First-principles data

According to r2SCAN+rVV10, for the best-conducting or the mean polarisation, CsCl-type CaTl (wavelength: 633, thickness: 10) has an energy of the first plasmon for the polarisation of highest conductivity or averaged over polarisations of 10.61 eV.

According to r2SCAN, for the best-conducting or the mean polarisation, intermetallic CaMgIn [Pnma, no. 62] has an energy of the first plasmon for the polarisation of highest conductivity or averaged over polarisations of 11.04 eV.